Relaxed structures from a DFT study of W on Hf's site near the interface of amorphous HfO2 on amorphous SiO2

They can include metastable forms and reference structures, such as a clean host or a free molecule. Learned potentials proposed many of the starting structures, and made any amorphous part.

A periodic cell (Hf79O300Si70W, charge +1, net moment 1 μB), relaxed in HSE06:
450
Lattice="11 11 0 -11 11 0 0 0 24.3671" pbc="T T T"
O 4.106 5.618 0.003
O 6.961 14.599 0.075
O -3.947 14.655 0.053
Hf -3.108 7.321 0.196
Si -3.003 13.338 0.181
Si 8.011 13.363 0.171
Hf -3.073 18.336 0.18
Hf -7.784 10.758 0.277
W 3.413 11.018 0.288
O 1.128 3.312 0.541
O 0.809 19.616 0.462
O 1.17 14.31 0.555
Hf 4.33 7.403 0.86
Hf -6.754 7.578 0.87
O -3.98 12.229 0.924
O 7.105 12.214 0.946
O 1.11 8.706 0.982
O -1.699 2.82 1.077
Hf -0.457 4.659 1.121
O -1.699 13.783 1.08
Hf -0.484 15.66 1.136
O 6.216 7.933 1.233
O -4.869 8.031 1.231
Hf -0.194 21.211 1.188
O -9.52 11.289 1.333
O 1.796 11.359 1.282
O -2.07 8.641 1.435
O -1.985 19.741 1.388
O -2.365 5.799 1.516
Hf -3.758 10.083 1.5
O -2.341 16.835 1.464
O 3.727 9.496 1.569
Hf 7.42 10.171 1.576
Hf -0.104 10.56 1.571
O 4.125 11.998 1.775
O -7.656 9.264 1.863
O -7.093 11.862 1.897
O -2 11.131 1.993
O 9.208 11.188 2.022
Hf -8.748 13.216 2.092
Hf 2.354 13.29 2.067
O 0.554 5.971 2.231
O 0.596 16.866 2.294
O 3.336 6.751 2.438
O -6.756 14.316 2.458
O 3.414 17.692 2.477
O 4.165 14.409 2.558
Hf -5.351 12.909 2.711
Hf 5.731 13.012 2.778
O -5.241 10.771 2.921
O 5.889 10.869 2.925
O 0.123 12.283 2.876
O 0.197 20.069 2.927
Hf 1.48 7.713 3.047
O -3.642 13.982 2.955
O 7.448 14.019 3.017
Hf -1.682 1.944 3.143
O 0.326 1.874 3.101
O 0.061 9.258 3.113
Hf -1.8 12.894 3.121
O 1.942 3.927 3.185
O -1.155 4.159 3.239
O -1.234 15.128 3.201
Hf -3.196 15.954 3.19
Hf 1.618 18.602 3.237
Hf -3.075 4.998 3.29
O -3.537 9.163 3.343
O 7.574 9.177 3.338
Hf -1.752 8.326 3.442
Hf 3.739 10.463 3.411
O 1.445 14.447 3.377
Hf -1.656 19.275 3.448
Hf -7.356 10.461 3.504
Hf 3.808 5.006 3.594
O -5.102 16.471 3.584
O -5.002 5.501 3.67
Hf 4.031 16.153 3.731
O 2.605 12.08 3.822
O -8.449 12.088 3.959
O 2.743 8.854 4.197
Hf 0.444 5.049 4.27
O -0.13 7.135 4.349
Hf 0.331 15.975 4.322
O -2.706 17.664 4.27
O -2.686 6.705 4.384
O -2.864 11.606 4.36
O 8.214 11.603 4.351
O -0.107 18.089 4.431
O -8.29 8.754 4.47
O 2.161 16.962 4.59
O 2.161 6.088 4.651
O -5.626 12.668 4.662
O 5.402 12.741 4.671
Hf -4.407 10.144 4.874
Hf 6.653 10.139 4.864
Hf 1.129 12.947 4.977
Hf 1.091 1.899 5.103
O 4.649 10.2 5.146
O -1.002 13.32 5.128
O -1.032 2.284 5.238
O -6.395 10.186 5.221
O 3.909 3.926 5.324
O 3.846 14.886 5.313
O -1.703 20.057 5.335
O 6.122 8.213 5.408
O -1.752 9.11 5.357
O -3.389 15.425 5.386
O -3.331 4.457 5.484
O -4.896 8.197 5.485
O 4.46 6.342 5.572
Hf -4.504 17.247 5.595
O 4.465 17.291 5.567
O 1.285 3.839 5.687
O 0.284 11.167 5.692
Hf -4.453 6.255 5.761
O -10.726 11.137 5.775
O 1.246 14.853 5.788
O -0.783 5.307 5.992
O -0.852 16.277 6.016
Hf -6.918 8.382 6.15
Hf 4.097 8.392 6.098
Hf -1.816 11.309 6.067
Hf 9.174 11.366 6.118
Hf -1.157 7.298 6.207
Hf -1.186 18.276 6.254
Hf -6.547 13.227 6.355
Hf 4.434 13.23 6.367
Hf -1.968 14.61 6.541
Hf -1.872 3.641 6.604
Hf 2.76 5.189 6.562
O 2.415 12.645 6.597
Hf 2.713 16.145 6.581
O -3.723 10.658 6.701
O 7.283 10.684 6.688
O -8.552 12.646 6.676
O -3.001 17.762 7.019
O -2.923 6.81 7.086
O 0.472 8.048 7.112
O -2.627 12.82 7.131
O 8.355 12.867 7.184
O 0.444 19.012 7.15
O 2.771 9.725 7.28
Hf 0.816 10.086 7.251
O -8.267 9.709 7.387
O 3.137 18.007 7.44
Hf 0.771 21.044 7.359
O 3.161 7.032 7.455
O -6.124 11.575 7.548
O 4.888 11.574 7.51
O -5.078 13.892 7.608
O 5.898 13.911 7.604
O 5.066 8.752 7.837
O -1.198 10.343 7.773
O 9.751 10.346 7.816
O 3.425 3.706 7.939
O -5.948 8.753 7.902
O 3.417 14.686 7.923
O 0.04 3.082 7.988
O 1.26 5.51 7.999
O 0.003 14.036 8.009
O 1.242 16.497 8.018
O -5.141 5.797 8.056
O -5.208 16.762 8.116
Hf -4.238 11.986 8.235
Hf 6.749 12.02 8.251
O -2.207 15.262 8.438
Hf 1.847 2.255 8.548
O -2.172 4.271 8.507
Hf 1.819 13.253 8.507
O 0.905 11.459 8.709
Hf 1.666 7.407 8.781
O -10.151 11.499 8.757
Hf 1.684 18.398 8.803
Hf 4.019 10.345 8.917
Hf -3.235 17.033 8.924
Hf -3.187 6.057 8.973
Hf -6.978 10.344 8.962
O -1.178 6.514 9.236
Hf 5.114 15.028 9.243
Hf -0.2 15.626 9.214
O -1.225 17.506 9.221
Hf -0.152 4.645 9.253
Hf -6.093 7.38 9.348
Hf 4.888 7.373 9.297
Hf -5.897 15.019 9.253
O -7.667 12.273 9.539
O 3.341 12.278 9.487
O 0.431 19.953 9.544
O 3.178 8.512 9.62
O 0.427 8.943 9.567
O -4.912 10.453 9.59
O 6.08 10.453 9.569
O -2.574 12.13 9.643
O -7.812 8.478 9.677
Hf -0.912 10.824 9.742
O 8.421 12.158 9.669
O -4.065 7.62 9.802
O 6.922 7.615 9.771
Hf 10.051 10.86 9.789
O 3.792 5.803 9.947
O 3.81 16.784 9.912
O 5.974 13.224 10.042
O -5.039 13.21 10.067
O -4.129 4.648 10.188
O -4.113 15.624 10.186
O 1.395 3.544 10.299
O 1.383 14.544 10.259
O 1.074 6.26 10.475
O 1.069 17.275 10.488
O 9.053 9.277 10.648
Hf -3.04 13.906 10.597
Hf 7.983 13.943 10.603
O -1.929 9.283 10.655
O -1.144 3.71 10.907
Hf -0.588 7.685 10.879
O -1.171 14.706 10.869
Hf -0.596 18.688 10.871
Hf 7.035 9.349 10.98
Hf -3.944 9.363 10.993
O -7.01 14.645 11.031
O 3.989 14.64 10.998
O -0.171 11.924 11.148
O -0.212 0.925 11.223
O 3.9 10.586 11.249
O -5.875 8.341 11.294
O 5.109 8.333 11.262
O -7.096 10.586 11.29
Hf -6.793 12.67 11.424
Hf 4.19 12.664 11.386
Hf 2.61 5.088 11.466
Hf 2.601 16.068 11.454
O -2.05 6.62 11.82
Hf 0.291 2.639 11.939
Hf 0.27 13.643 11.883
O -2.007 17.64 11.881
Si -6.807 9.305 12.23
Si 4.175 9.303 12.189
O -3.65 10.889 12.163
O 7.339 10.88 12.157
O 2.374 12.907 12.337
O -8.622 12.892 12.38
O 7.848 13.432 12.45
O -3.138 13.429 12.457
O 0.355 18.947 12.549
O 0.364 7.817 12.565
O -3.733 8.184 12.938
O 7.257 8.184 12.948
O -5.546 12.553 12.93
O 5.434 12.552 12.89
O 1.059 15.374 12.938
O 1.021 4.378 13.016
O 3.512 5.934 13.005
O 2.9 8.713 12.977
Si 6.996 12.177 13.047
O 3.508 16.887 13.014
O -8.049 8.702 13.062
Si -3.981 12.176 13.067
Si -2.619 7.004 13.257
Si -2.588 18.055 13.304
O -5.759 9.725 13.428
O 5.217 9.717 13.395
O 0.349 1.961 13.829
Si 1.834 12.438 13.828
O 0.329 12.982 13.775
O 1.865 10.859 13.909
Si -9.142 12.43 13.883
O -9.055 10.855 14.017
O -3.299 5.792 14.067
Si 0.04 7.586 14.117
Si -4.799 8.642 14.134
Si 6.193 8.672 14.136
O -3.259 16.862 14.149
Si 0.069 18.635 14.096
O -1.567 7.739 14.247
O -1.321 15.171 14.221
Si 2.234 9.373 14.317
O -1.535 18.812 14.279
O -1.33 4.18 14.414
Si 4.346 6.06 14.375
O -5.599 7.281 14.388
Si -8.688 9.362 14.415
Si 0.269 15.582 14.393
Si 4.351 17.026 14.379
Si 0.269 4.582 14.492
O 5.386 7.324 14.457
O -3.498 11.882 14.58
O 7.434 11.912 14.58
O -5.905 15.633 14.582
O 5.061 15.583 14.629
O 0.442 17.165 14.604
O 0.441 6.163 14.721
O 0.908 8.682 14.903
O -8.163 13.111 14.945
O 2.81 13.083 14.913
O 0.978 19.646 14.95
Si -2.56 15.755 15.111
Si -2.626 4.811 15.178
O 7.131 9.383 15.246
O -3.891 9.338 15.272
O 3.317 9.358 15.498
O -7.621 9.346 15.626
O 3.469 6.281 15.737
Si 7.797 10.83 15.701
O -3.746 14.813 15.709
O -3.779 3.825 15.779
Si -3.333 10.815 15.757
O 0.742 14.913 15.783
O 3.548 17.323 15.772
O 0.783 3.931 15.876
Si -5.357 14.925 15.936
Si 5.6 14.877 15.993
O 9.379 10.949 16.094
O -5.983 13.464 16.243
O 4.947 13.416 16.293
O -2.05 5.686 16.411
O -1.821 10.87 16.365
Si -7.516 12.999 16.416
Si 3.391 12.973 16.415
O -1.822 16.402 16.39
O 0.449 1.458 16.817
O 0.27 12.476 16.824
Si 3.417 9.945 16.989
O -4.283 11.22 16.988
O -7.738 11.534 17.026
O 3.072 11.509 16.997
Si 1.005 2.967 17.147
Si -7.617 9.944 17.125
O 7.132 11.173 17.12
Si 0.887 13.976 17.087
Si 4.155 6.157 17.204
O -5.908 15.826 17.187
O 5.053 15.768 17.247
Si 4.321 17.222 17.203
O 2.606 2.952 17.39
O -5.424 7.233 17.375
O 4.941 9.891 17.389
Si 10.136 11.661 17.353
O 2.485 13.929 17.359
Si -0.982 11.683 17.498
O 5.186 7.351 17.559
O -6.232 9.68 17.858
Si -2.107 16.71 17.94
Si -2.008 5.761 18.016
O 2.538 9.047 17.992
O -8.677 9.143 18.044
O -3.469 17.505 18.041
Si 6.251 10.32 18.139
O -1.715 1.784 18.186
Si -4.819 10.323 18.195
O -1.866 12.833 18.249
O 3.01 6.382 18.331
O 0.144 14.511 18.432
O 3.264 17.612 18.357
O 0.278 3.428 18.525
O -0.662 6.494 18.519
O -3.891 9.041 18.523
O 10.505 10.546 18.473
O -0.907 17.606 18.497
O -2.186 4.288 18.622
O -3.222 6.567 18.626
Si 6.395 7.432 18.624
Si -4.466 7.531 18.644
O 6.937 8.954 18.673
O -0.511 10.69 18.695
O -2.299 15.359 18.794
Si -1.228 3.081 19.033
Si 2.665 7.819 19.04
Si -1.309 14.127 19.061
Si 2.587 18.91 19.075
O 5.975 11.278 19.395
O -4.924 11.249 19.487
O 1.203 18.44 19.681
O 1.283 7.665 19.801
Si -0.25 7.243 19.887
Si -0.362 18.233 19.866
Si 9.976 10.247 19.974
O 5.963 6.914 20.102
O -5.199 7.238 20.051
O 3.759 8.243 20.167
O -1.094 8.597 20.16
Si -1.004 10.202 20.166
O 8.503 10.859 20.176
O -1.06 19.657 20.195
O -7.489 8.426 20.317
O -2.464 10.793 20.512
Si 7.088 11.53 20.52
O -1.354 2.92 20.658
Si -3.906 11.489 20.695
O -1.274 13.859 20.674
O -3.743 13.077 20.821
O 7.203 13.108 20.756
O -0.448 6.24 21.145
Si 4.783 7.409 21.099
Si -6.347 7.597 21.116
O 10.953 10.956 21.062
O -0.669 17.218 21.097
O 0.047 10.724 21.305
Si -2.672 2.886 21.608
Si -2.579 13.822 21.642
O 3.925 17.271 21.693
O 3.978 6.19 21.777
O 6.546 10.864 21.863
O -3.285 4.322 22.028
O -4.634 10.932 22.008
O -3.106 15.294 22.018
O 5.486 8.404 22.195
O -5.629 8.483 22.285
O 0.935 18.547 22.507
O 0.96 1.857 22.602
Si -10.594 11.322 22.557
O -5.728 15.109 22.57
Si -0.465 17.66 22.645
Si -0.497 6.697 22.696
O 1.034 12.767 22.664
O 2.505 15.12 22.711
O 5.104 15.173 22.692
O 2.62 4.043 22.769
Si 0.544 11.206 22.754
Si 3.804 16.136 22.85
Si 3.95 4.998 22.891
O 0.678 7.822 22.866
Si 6.075 9.742 22.85
O -9.297 10.284 22.925
Si -4.929 9.748 23.023
O 8.551 13.08 23.022
O -1.895 7.359 23.053
O -2.407 13.008 23.057
Si -4.277 15.57 23.108
Si -4.411 4.574 23.181
O 1.904 10.242 23.236
O -1.682 18.556 23.163
Si 1.586 19.656 23.437
Si 1.913 2.798 23.529
Si 1.915 13.843 23.504
O -4.22 17.109 23.513
O 4.819 10.492 23.644
O -0.3 5.453 23.726
O -4.394 6.077 23.689
O 10.379 10.937 23.714
O -0.319 16.427 23.703
O 3.158 8.089 23.78
O -7.842 8.597 23.796
Si 1.667 8.624 23.821
O -3.592 9.349 23.852
O 7.229 9.47 23.944
O -0.431 10.897 23.97
O -5.857 10.334 24.225
O -7.995 12.807 24.203
O 3.123 12.947 24.157
O 3.787 16.895 24.267

A periodic cell (Hf79O300Si70W, net moment 2 μB), relaxed in HSE06:
450
Lattice="11 11 0 -11 11 0 0 0 24.3671" pbc="T T T"
O -3.97 14.701 0.077
O 7.028 14.695 0.057
Hf -2.949 18.359 0.137
Hf -2.966 7.369 0.158
Hf -7.717 10.767 0.232
Si -3.023 13.379 0.19
Si 7.985 13.385 0.181
W 3.32 10.756 0.294
O 0.755 19.712 0.469
O 1.179 3.278 0.563
O 1.223 14.284 0.56
O 0.886 8.741 0.716
Hf -6.683 7.608 0.885
Hf 4.377 7.631 0.905
O -4.001 12.271 0.923
O 7.025 12.275 0.935
O -1.704 2.821 1.075
O -1.704 13.807 1.074
Hf -0.404 15.622 1.139
Hf -0.414 4.638 1.155
O -4.775 8.014 1.212
O 6.291 7.995 1.247
O 1.659 11.333 1.232
O -9.415 11.259 1.266
Hf -0.216 21.33 1.285
O -1.99 8.724 1.419
O -1.956 19.728 1.386
O -2.284 5.843 1.512
Hf -3.752 10.097 1.484
Hf 7.253 10.088 1.468
Hf -0.161 10.472 1.453
O -2.267 16.835 1.483
O 3.513 9.338 1.849
O 4.013 11.874 1.825
O -7.584 9.282 1.867
O -7.051 11.896 1.875
O -2.019 11.158 1.98
O 9.035 11.153 1.953
Hf 2.272 13.136 2.045
Hf -8.807 13.102 2.074
O 0.657 5.888 2.283
O 0.655 16.858 2.285
O 3.451 6.749 2.462
O -6.831 14.398 2.514
O 4.154 14.372 2.518
O 3.449 17.703 2.464
Hf -5.37 12.967 2.695
Hf 5.671 12.963 2.69
O -5.189 10.806 2.924
O 5.851 10.816 2.937
O 0.126 12.317 2.883
O 0.213 20.102 2.943
O 0.188 1.495 2.954
O 0.163 9.177 3.049
O -3.64 14.018 2.965
O 7.381 14.022 2.983
Hf -1.747 1.886 3.091
Hf -1.78 12.887 3.107
O -1.17 4.136 3.228
Hf -3.084 4.976 3.24
Hf 1.6 7.661 3.176
O -1.194 15.12 3.215
Hf -3.105 15.971 3.199
Hf 1.641 18.619 3.224
O -3.488 9.152 3.309
O 7.559 9.156 3.29
O 1.57 3.509 3.411
Hf -1.69 8.306 3.42
O 1.467 14.427 3.389
Hf -1.656 19.288 3.406
Hf -7.296 10.462 3.497
Hf 3.739 10.475 3.512
O -5.007 5.509 3.641
O -5.025 16.51 3.625
Hf 3.992 5.103 3.663
Hf 4.029 16.102 3.68
O -8.467 12.014 3.925
O 2.551 12.029 3.887
Hf 0.406 5.01 4.32
O -2.661 6.687 4.348
Hf 0.385 15.976 4.314
O -2.654 17.673 4.31
O -0.089 7.119 4.386
O 2.765 8.788 4.412
O -2.836 11.603 4.366
O 8.201 11.596 4.353
O -0.075 18.1 4.399
O -8.252 8.758 4.462
O 2.198 6.014 4.581
O -5.658 12.7 4.629
O 5.338 12.703 4.615
O 2.199 16.966 4.575
Hf 6.691 10.104 4.845
Hf -4.347 10.12 4.852
Hf 1.116 1.997 4.992
Hf 1.122 12.963 4.982
O -1.004 2.334 5.184
O -6.334 10.18 5.212
O 4.699 10.182 5.218
O -0.998 13.319 5.151
O 3.89 3.909 5.321
O -1.736 9.103 5.323
O 3.883 14.894 5.314
O -1.708 20.084 5.302
O -3.338 4.444 5.445
O 6.155 8.183 5.436
O -3.345 15.432 5.419
O -4.859 8.188 5.462
O 4.489 6.306 5.566
O 4.485 17.295 5.566
Hf -4.445 6.243 5.709
O -10.712 11.181 5.695
O 0.287 11.165 5.694
Hf -4.447 17.235 5.668
O 1.278 3.897 5.816
O 1.279 14.869 5.801
O -0.808 5.313 6.015
O -0.815 16.293 6.006
Hf -6.882 8.377 6.133
Hf 4.124 8.377 6.119
Hf -1.801 11.335 6.075
Hf 9.206 11.37 6.081
Hf -1.165 7.309 6.211
Hf -1.162 18.296 6.207
Hf -6.549 13.219 6.341
Hf 4.454 13.212 6.337
Hf -1.894 3.635 6.579
Hf 2.76 5.166 6.581
O 2.432 12.647 6.602
O -8.569 12.662 6.618
Hf -1.911 14.618 6.559
Hf 2.752 16.155 6.577
O -3.704 10.661 6.694
O 7.312 10.672 6.684
O -2.943 17.785 7.048
O -2.933 6.798 7.071
O 0.465 8.047 7.126
O -2.617 12.836 7.145
O 0.459 19.046 7.125
Hf 0.828 10.086 7.243
O 8.378 12.856 7.157
Hf 0.82 21.088 7.239
O 2.778 9.716 7.333
O 3.158 7.028 7.442
O -8.232 9.709 7.351
O 3.159 18.018 7.444
O -6.116 11.573 7.533
O 4.895 11.571 7.527
O -5.078 13.892 7.593
O 5.917 13.896 7.585
O -1.191 10.324 7.767
O 9.808 10.338 7.764
O 3.434 3.699 7.937
O 5.083 8.747 7.879
O -5.924 8.752 7.893
O 3.429 14.693 7.926
O 0.024 3.062 8.019
O 1.267 5.516 8.03
O 0.019 14.054 8.002
O 1.256 16.519 8.016
O -5.151 5.78 8.069
O -5.166 16.774 8.084
Hf -4.232 11.985 8.224
Hf 6.773 11.992 8.227
Hf 1.841 2.255 8.504
O -2.177 4.266 8.487
Hf 1.837 13.253 8.493
O -2.183 15.267 8.457
O -10.103 11.472 8.695
O 0.895 11.47 8.696
Hf 1.679 7.418 8.786
Hf 1.677 18.422 8.783
Hf -6.974 10.341 8.942
Hf 4.034 10.341 8.931
Hf -3.204 17.037 8.94
Hf -3.195 6.043 8.959
Hf -0.159 4.641 9.248
Hf -5.877 15.013 9.239
Hf 5.125 15.014 9.232
Hf -0.17 15.638 9.223
O -1.194 6.504 9.262
Hf -6.092 7.373 9.331
Hf 4.911 7.372 9.324
O -1.207 17.5 9.264
O -7.665 12.277 9.512
O 3.337 12.277 9.494
O 3.196 8.491 9.65
O 0.433 8.943 9.585
O 6.103 10.45 9.577
O -4.907 10.453 9.584
O -2.567 12.121 9.64
O 8.439 12.128 9.644
O 0.43 19.948 9.575
O -7.808 8.485 9.66
Hf -0.903 10.81 9.736
Hf 10.101 10.819 9.738
O -4.063 7.607 9.803
O 6.94 7.604 9.8
O 3.814 5.788 9.932
O 3.822 16.781 9.923
O -5.026 13.21 10.047
O 5.979 13.211 10.036
O -4.114 4.628 10.182
O -4.105 15.623 10.18
O 1.402 3.55 10.292
O 1.397 14.549 10.263
O 1.086 6.274 10.489
O 1.087 17.283 10.488
O 9.069 9.28 10.647
Hf -3.021 13.903 10.58
Hf 7.989 13.913 10.579
O -1.929 9.273 10.655
O -1.146 3.702 10.897
Hf -0.581 7.677 10.895
O -1.156 14.702 10.873
Hf -0.582 18.686 10.891
Hf -3.942 9.358 10.983
Hf 7.059 9.358 10.983
O -6.999 14.64 11.014
O 3.997 14.637 10.998
O -0.167 0.924 11.149
O -0.172 11.917 11.144
O 3.907 10.585 11.246
O -5.872 8.338 11.285
O 5.131 8.337 11.281
O -7.105 10.582 11.269
Hf 2.612 5.079 11.446
Hf -6.801 12.667 11.394
Hf 4.199 12.667 11.382
Hf 2.609 16.071 11.443
Hf 0.291 2.629 11.91
O -2.028 6.628 11.873
Hf 0.282 13.633 11.878
O -2.012 17.659 11.908
Si -6.812 9.304 12.208
Si 4.184 9.308 12.191
O -3.654 10.883 12.161
O 7.343 10.883 12.168
O 2.375 12.891 12.336
O -8.619 12.891 12.363
O -3.143 13.426 12.439
O 7.861 13.427 12.436
O 0.367 7.838 12.585
O 0.363 18.931 12.574
O -5.558 12.555 12.903
O 5.44 12.563 12.891
O 1.013 4.36 13.009
O 3.496 5.926 13.001
O -3.725 8.198 12.958
O 7.265 8.215 12.982
O -8.055 8.696 13.039
O 2.914 8.717 12.989
Si -3.996 12.179 13.046
Si 7.001 12.185 13.046
O 1.042 15.367 12.951
O 3.499 16.888 13.014
Si -2.605 7.031 13.3
Si -2.592 18.075 13.33
O -5.772 9.732 13.411
O 5.212 9.74 13.402
O 0.335 1.928 13.795
Si 1.835 12.438 13.83
O 0.324 12.961 13.768
Si -9.149 12.424 13.858
O -9.045 10.85 14
O 1.896 10.862 13.959
O -3.297 5.833 14.125
Si 0.057 7.587 14.135
Si -4.815 8.656 14.13
Si 6.173 8.687 14.148
Si 0.068 18.629 14.12
O -1.343 15.178 14.238
O -3.272 16.882 14.168
O -1.548 7.765 14.288
Si 2.27 9.369 14.342
O -1.533 18.821 14.308
O -1.351 4.177 14.381
Si 4.329 6.066 14.369
O -5.616 7.295 14.381
O 5.367 7.331 14.434
Si -8.688 9.355 14.393
Si 0.252 15.578 14.401
Si 4.343 17.034 14.375
Si 0.251 4.566 14.475
O -3.545 11.902 14.573
O 7.434 11.924 14.582
O -5.918 15.643 14.588
O 5.064 15.598 14.626
O 0.435 17.158 14.629
O 0.435 6.146 14.717
O 0.953 8.658 14.928
O -8.188 13.121 14.928
O 2.795 13.134 14.901
O 0.986 19.647 14.957
Si -2.576 15.773 15.127
Si -2.623 4.803 15.188
O -3.929 9.361 15.28
O 7.065 9.402 15.292
O 3.364 9.355 15.522
O -7.613 9.339 15.598
O 3.464 6.3 15.736
Si -3.362 10.838 15.749
Si 7.713 10.858 15.739
O -3.764 14.833 15.73
O -3.787 3.824 15.781
O 0.711 14.905 15.795
O 3.536 17.325 15.768
O 0.733 3.88 15.857
Si -5.377 14.944 15.949
Si 5.593 14.889 15.991
O 9.28 10.92 16.189
O -1.84 10.901 16.32
O 4.928 13.435 16.29
O -6.015 13.487 16.25
O -2.003 5.615 16.44
Si -7.547 13.008 16.402
Si 3.371 12.999 16.401
O -1.836 16.431 16.399
O 0.256 12.473 16.838
O 0.38 1.411 16.867
O 3.046 11.527 16.95
Si 3.375 9.963 17.013
O -4.28 11.248 17.005
O -7.757 11.534 16.989
Si 0.95 2.93 17.141
Si -7.624 9.947 17.091
O 6.966 11.27 17.101
Si 0.866 13.975 17.101
Si 4.164 6.2 17.2
O -5.926 15.848 17.197
O 5.049 15.781 17.246
Si 4.306 17.23 17.2
O 2.552 2.928 17.383
O -5.449 7.25 17.376
Si 10.056 11.641 17.427
O 2.466 13.938 17.365
O 5.225 7.378 17.514
Si -1.015 11.686 17.48
O 4.839 9.898 17.582
O -6.237 9.688 17.816
Si -2.01 5.75 18.04
O 2.431 9.074 17.965
O -8.678 9.154 18.021
Si -2.106 16.727 17.953
O -3.458 17.529 18.089
O -1.792 1.792 18.217
Si -4.843 10.341 18.194
Si 6.209 10.371 18.184
O -1.887 12.836 18.247
O 3.034 6.447 18.335
O 0.124 14.504 18.45
O 3.244 17.618 18.35
O 0.231 3.423 18.511
O -0.677 6.505 18.538
O -3.918 9.06 18.533
O -0.891 17.599 18.519
O -3.233 6.59 18.574
Si -4.481 7.543 18.637
Si 6.415 7.505 18.597
O 6.999 9.012 18.573
O 10.373 10.544 18.578
O -2.212 4.306 18.712
O -0.592 10.649 18.652
O -2.32 15.364 18.78
Si 2.633 7.873 19.037
Si -1.26 3.074 19.06
Si -1.339 14.13 19.064
Si 2.595 18.933 19.063
O 5.97 11.245 19.499
O -5.008 11.26 19.487
O 1.209 18.503 19.684
O 1.265 7.671 19.808
Si -0.267 7.25 19.908
Si -0.34 18.222 19.888
O 5.96 7.074 20.094
O -5.188 7.228 20.054
O 3.728 8.355 20.141
Si -1.084 10.214 20.138
Si 9.901 10.211 20.094
O -1.109 8.605 20.199
O -7.459 8.44 20.292
O -1.079 19.611 20.27
O 8.418 10.755 20.419
O -2.564 10.772 20.459
O -1.329 2.852 20.674
Si -3.98 11.5 20.688
Si 7.011 11.493 20.689
O -1.348 13.883 20.678
O -3.809 13.086 20.817
O 7.203 13.079 20.803
O -0.455 6.223 21.149
Si 4.76 7.535 21.083
Si -6.344 7.595 21.112
O 10.918 10.941 21.128
O -0.54 17.154 21.094
O -0.079 10.855 21.24
Si -2.646 2.846 21.625
Si -2.659 13.857 21.638
O 3.939 6.275 21.679
O 3.913 17.278 21.686
O -3.186 4.319 21.987
O -4.686 10.941 22.015
O 6.329 10.954 22.035
O -3.213 15.323 22.005
O 5.41 8.481 22.244
O -5.632 8.484 22.286
O 0.998 1.891 22.58
Si -10.567 11.355 22.592
O 0.991 12.863 22.619
O 5.213 15.244 22.639
Si -0.332 17.581 22.645
O 1.035 18.513 22.559
Si -0.314 6.642 22.708
O 1.046 7.578 22.736
Si 0.437 11.326 22.69
O -5.813 15.236 22.688
O 2.589 4.133 22.797
O 2.62 15.085 22.779
Si 3.87 5.165 22.872
O -9.272 10.299 22.913
Si 3.88 16.141 22.855
Si -4.892 9.726 23.021
Si 6.115 9.722 23.021
O 1.754 10.315 23.043
O 8.539 13.056 23.046
Si -4.302 4.636 23.128
O -2.468 13.057 23.051
O -1.569 18.45 23.137
O -1.574 7.494 23.171
Si -4.322 15.635 23.153
Si 1.959 2.821 23.517
Si 1.989 13.783 23.518
Si 1.583 19.69 23.482
O -4.198 6.161 23.551
O -4.224 17.165 23.565
O -0.223 5.382 23.728
Si 1.622 8.738 23.666
O -0.207 16.35 23.697
O -7.838 8.63 23.842
O -3.523 9.345 23.797
O 7.498 9.33 23.781
O 10.439 11.039 23.792
O 3.239 8.708 23.889
O -0.546 11.016 23.901
O -7.931 12.807 24.122
O 3.113 12.779 24.128
O 3.923 5.981 24.256
O 5.29 10.217 24.338
O -5.764 10.277 24.287
O 3.934 16.928 24.258
